1. palladium at the Σ7 (321)[-111] symmetric tilt grain boundary in body-centered cubic molybdenum, one solute atom per 0.93 nm²: r²SCAN (remark: only its sign was checked against measurements) Rice-Wang ΔW_sep per solute, most favorable free-surface site on either side of the fracture (< 0 embrittling) -0.61 eV, ΔW_sep per unit area with the solute on its preferred fracture surface, at the most stable site -0.11 J/m2
2. oxygen-doped AlSb (F-43m) with a dopant concentration of 5.4×10²⁰ atoms/cm³ (3.12% of the antimony replaced), periodic array of neutral dopants, at the undoped r2SCAN+rVV10 lattice, site symmetry 3m, no spin-orbit coupling: HSE06 on r²SCAN geometries (remark: not checked against measurements) theoretical band-centre energy of the second-lowest majority-spin gap-state band, referenced to the VBM 1.65 eV, theoretical second-lowest majority-spin gap impurity band minimum relative to the VBM 1.34 eV, theoretical top of the second-lowest majority-spin impurity band in the band gap, measured from the valence-band maximum 1.77 eV, occupation fraction of the 2nd-lowest majority-spin gap-state band 0.0 %, percentage of the second-lowest majority-spin gap impurity band residing on the O atom 3 %, weight of the second-lowest majority-spin in-gap impurity band on the atoms neighboring O 26 %
3. beta-gallium(III) oxide (C2/m), sulfur–vacancy complex (S(O)–V(O)), on the O site with 3 Ga neighbours at a mean 1.91 Å and the O site with 3 Ga neighbours at a mean 1.91 Å, net spin 0 μB at charge +2 and 1 μB at charge +1, in a metastable form at charge +2: HSE06 (remark: one charge is never the lowest (negative U); such values missed their lab check) relaxation energy in charge state +2, from the equilibrium geometry of charge state +1 1.45 eV
4. dissociation of Al(CH3)3* into Al(CH3)2* and CH3* on the Al-terminated Al3Ti(110) slab precovered by CH3CH(CH3)O at 3.6 per nm², 1.4 nm² cell: RPBE//rev-vdW-DF2 (remark: this method puts whole depositions too far uphill; an adsorbed state may be short-lived; the layer rearranges into a higher form than its reference, and a lower one may exist) energy of reaction with all species adsorbed separately 0.67 eV
5. S_As substitution at an As dangling-bond site (one As, one Ga and one In back-bond) near the Al2O3/As-terminated In0.5Ga0.5As(001) interface, 1.3 Å into the In0.5Ga0.5As from interface 2, the lower As-terminated (001) face of In0.5Ga0.5As against Al2O3: HSE06 (remark: one site in one model) total spin magnetic moment (q = 0) 0.00 μ_B, nearest-neighbor distance of the S atom, to As, charge state 0 2.326 Å, q_IAO(S), charge state 0 -0.21 e
6. m-zirconium dioxide, aluminum–germanium complex (Al(Zr)–Ge(Zr)), charge -1: r²SCAN (remark: such values missed their lab check) initial-state O 1s core-level shift ΔE_B with respect to the perfect crystal for the atom at 1.2 Å from the defect centre -0.77 eV, initial-state O 1s core-level shift ΔE_B with respect to the perfect crystal for the atom at 2.0 Å from the defect centre -0.45 eV, initial-state O 1s core-level shift ΔE_B with respect to the perfect crystal for the atom at 2.1 Å from the defect centre 0.15 eV, initial-state O 1s core-level shift ΔE_B with respect to the perfect crystal for the atom at 2.3 Å from the defect centre 0.09 eV, initial-state O 1s core-level shift ΔE_B with respect to the perfect crystal for the atom at 2.7 Å from the defect centre 0.08 eV, initial-state O 1s core-level shift ΔE_B with respect to the perfect crystal for the atom at 2.8 Å from the defect centre 0.10 eV
7. a bilayer of WSiGeN4 (N-Si-N-W-N-Ge-N from the bottom) on WSi2N4 in AbBcBbA CbBaBbC stacking, sites lettered from the bottom, anions in capitals, strained to a common lattice: LDA (remark: not checked against measurements) valence band edge E_v relative to the vacuum above the top surface -5.767 eV, conduction band minimum relative to the top vacuum level -3.947 eV
8. SiH2Cl2 on the Si-terminated (110) surface of Mo3Si precovered with 8.9 Cl/nm², 1.35 nm² cell: r²SCAN+rVV10//rev-vdW-DF2 (remark: the same calculation in rev-vdW-DF2 missed its lab check on clean surfaces; it may split as it lands; an adsorbed state may be short-lived; it binds differently on the clean surface) ΔE_ads relative to the clean surface (positive = weaker adsorption) 1.28 eV
9. free-standing 2H-WSe2 monolayer with Pb at the W site: rev-vdW-DF2 (remark: such values missed their lab check) (+/0) thermodynamic transition level above the valence band edge -0.03 eV, (+/0) thermodynamic transition level below the conduction band edge 1.63 eV, (+1/0) charge transition level relative to the vacuum level -5.34 eV, (0/-) thermodynamic transition level above the valence band edge 0.83 eV, (0/-) thermodynamic transition level below the conduction band edge 0.77 eV, (0/-1) charge transition level relative to the vacuum level -4.48 eV
10. LiF(100), reaction Li(CF3COO)* → Li vacancy + Li(CF3COO)(g) at a top Li atom (originally bonded to 5 F), 1.18 nm² cell: rev-vdW-DF2//r²SCAN+rVV10 (remark: not checked against measurements) desorption energy of the etching product 2.88 eV
11. coordination of the C2H3O2⁻ anion to [Fe(C2H3O2)(H2O)5]⁺ in water to yield neutral [Fe(C2H3O2)2(H2O)4] and release one H2O, ligand, in any protonation state: acetate: r²SCAN-D4/SMD//B3LYP-D4 with 12 explicit outer waters (remark: the same calculation in ωB97M-V/SMD missed its lab check; the method's mean absolute error on like measurements is 2.9 log units) log K for binding at 25 °C 0.3
12. clean α-Al2O3(1-102) surface, ordered monolayer of the sulfonic acid C18H38O3S (R-SO3H → RSO3* + H*, R = octadecyl, H* on a surface anion): r²SCAN+rVV10 on rev-vdW-DF2 geometries (remark: not checked against measurements; a small difference, which magnifies errors) differential reaction energy per molecule from 2.74 to 4.11 molecules/nm² (negative = favorable) -5.5 eV
13. Ca-site co-substituted CaTiO3 perovskite (1 La + 1 Na, 8-f.u. cell), lowest arrangement found, stress-free, space group Pm, pseudocubic axes a ≤ b ≤ c: r²SCAN+rVV10 (remark: not checked against measurements) lattice constant a 3.818 Å, cell length b 3.821 Å, c lattice parameter 3.831 Å, volume per f.u. 55.88 Å^3
14. N_O near the a-HfO2/a-In2O3 interface, 2.3 Å into the amorphous In2O3 from interface 1: r²SCAN (remark: one site in one model; one charge is only metastable; the glass itself may hold the carrier; includes a wider rearrangement of the stack; its depth differs with its charge; the same calculation in HSE06 missed its lab check) E_t − E_v (+6/+5), a-In2O3 -0.17 eV
15. a-In–Ga–Zn–O with cation ratio In:Ga:Zn = 1:1:4, O atom (bonded to 2 Ga and 1 Zn; 2.82 Å from the defect) at an O vacancy holding one H (charge -1; as H on metal; the missing O was bonded to 1 In, 1 Ga and 2 Zn; nearest metals Ga at 1.9 Å, Zn at 2.1 Å, In at 2.4 Å, Zn at 2.6 Å and In at 3.3 Å): HSE06 on r²SCAN geometries (remark: such values missed their lab check; a learned potential made the glass; it may ionize in a larger cell; metals trap two of the electrons, and in HSE06 such forms are almost never as stable as charge +1) ¹⁷O quadrupole coupling constant (C_Q) 4.26 MHz
16. wurtzite GaN (P63mc), Ca on Ga's site next to Li on Ga's site, charge -2, spin 1/2, about Cs symmetry: DD-PBE0 on HSE06 geometries integrated spin density summed over all Ca sites 0.04 electrons, integrated spin density summed over all Ga sites -0.01 electrons, integrated spin density summed over all Li sites 0.00 electrons, integrated spin density summed over all N sites 0.96 electrons